Calculated properties

ωB97M-V//ωB97X-D3(BJ) predicts that the gas-phase dissociation BF3(thf)⁺ (in loosely held pieces) → BF2(thf)⁺ + F (thf: tetrahydrofuran) (remark: not checked against measurements) has a dissociation energy at 0 K of 2.18 eV. transition-state theory on RPBE//r2SCAN+rVV10 predicts that the reaction SiH3CH3(g) → SiH2CH3* + H* (dissociative adsorption) at the two atoms of one dimer (bare Si and bare Si) on 2×1 reconstruction of the clean Si(001) surface (2.36 nm² cell) (remark: r2SCAN+rVV10 missed its lab check on barriers) has a log10(rate/s⁻¹) per free site from the gas at 1 Torr, 400 °C of -0.7, a log10(rate/s⁻¹) per free site from the gas at 1 Torr, 600 °C of 0.0, a log10(rate/s⁻¹) per free site from the gas at 1 Torr, 800 °C of 0.4 and a log10(rate/s⁻¹) per free site from the gas at 1 Torr, 1000 °C of 0.7.